Simulation summary

According to r2SCAN, Nd5Ir2O12 [C2/m, no. 12] (remark: 4f moments left out) has a magnetic moment of 0.00 μ_B/atom.

According to r2SCAN, K3DyV2O8 [P-3m1] (remark: 4f moments left out) has a magnetic moment of 0.00 μ_B/atom.

According to r2SCAN, Hf3B3C [Cmcm, no. 63] has a magnetic moment of 0.00 μ_B/atom.

According to r2SCAN+rVV10, SrAl2Sb2O7 [R32, no. 155] has a magnetic moment of 0.00 μ_B/atom.

At the r2SCAN level, SrSi2 [P-3m1, no. 164] shows a magnetic moment of 0.00 μ_B/atom.

According to r2SCAN+rVV10, BaAu2SnS4 [I222, no. 23] has a magnetic moment of 0.00 μ_B/atom.

At the r2SCAN+rVV10 level, Sc2SiSe [Cmcm, no. 63] shows a magnetic moment of 0.00 μ_B/atom.

According to r2SCAN, CdSnGeAsP [P1] has a magnetic moment of 0.00 μ_B/atom.

According to r2SCAN+rVV10, ordered Hg0.75Zn0.25S [I-42m, no. 121] has a magnetic moment of 0.00 μ_B/atom.

At the r2SCAN level, BiCuOTe [P4/nmm] shows a magnetic moment of 0.00 μ_B/atom.

According to r2SCAN, Zr5GaSb3 [P6_3/mcm, no. 193] has a magnetic moment of 0.00 μ_B/atom.

According to HSE06, AgIn2SbTe2 [I-4m2, no. 119] has a magnetic moment of 0.00 μ_B/atom.

At the r2SCAN level, TiAl2Si [I4/mmm, no. 139] shows a magnetic moment of 0.00 μ_B/atom.

According to HSE06, Ca2Si5N8 [Cc] has a magnetic moment of 0.00 μ_B/atom.

At the r2SCAN level, MnFeCo2 [P4/mmm, no. 123] shows a magnetic moment of 2.27 μ_B/atom.

According to r2SCAN+rVV10, InSiSe3 [P-31m, no. 162] has a magnetic moment of 0.00 μ_B/atom.

According to r2SCAN, TlTmTe2 [R-3m, no. 166] (remark: 4f moments left out) has a magnetic moment of 0.00 μ_B/atom.

According to r2SCAN+D4, SbCl3F2 [I-4, no. 82] has a magnetic moment of 0.00 μ_B/atom.

According to r2SCAN+rVV10, Bi2SnO5 [Pnma, no. 62] has a magnetic moment of 0.00 μ_B/atom.

At the r2SCAN+U level, Sc3WO7 [C222_1, no. 20] shows a magnetic moment of 0.00 μ_B/atom.

According to r2SCAN, BaMg5As4 [P-3m1, no. 164] has a magnetic moment of 0.00 μ_B/atom.

At the r2SCAN+U level, La2MgTiO6 [P2_1/c, no. 14] shows a magnetic moment of 0.00 μ_B/atom.

According to r2SCAN, NiZnAl4 [P4/mmm, no. 123] has a magnetic moment of 0.00 μ_B/atom.

At the r2SCAN level, NdCoSi [P4/nmm, no. 129] (remark: 4f moments left out) shows a magnetic moment of 0.00 μ_B/atom.

According to r2SCANh, SrLa2Mg3Sb2O12 [P1] has a magnetic moment of 0.00 μ_B/atom.

At the r2SCAN level, Tm2GaSi [P21/m] (remark: 4f moments left out; the magnetic order is undecided) shows a magnetic moment of 0.07 μ_B/atom.

At the r2SCAN+rVV10 level, AcVO4 [I4_1/amd, no. 141] shows a magnetic moment of 0.00 μ_B/atom.

According to r2SCAN+rVV10, Sb2OSeS [C2/m, no. 12] has a magnetic moment of 0.00 μ_B/atom.

At the r2SCAN+rVV10 level, TbBi [Fm-3m] (remark: 4f moments left out) shows a magnetic moment of 0.00 μ_B/atom.

At the r2SCAN level, HfTi2C3 [P-3m1] shows a magnetic moment of 0.00 μ_B/atom.

According to r2SCAN+rVV10, Fe5Ir3 [R-3m, no. 166] (remark: the magnetic order is undecided) has a magnetic moment of 2.03 μ_B/atom.

At the r2SCAN level, Gd2ZrO5 [Cmcm, no. 63] shows a magnetic moment of 0.00 μ_B/atom.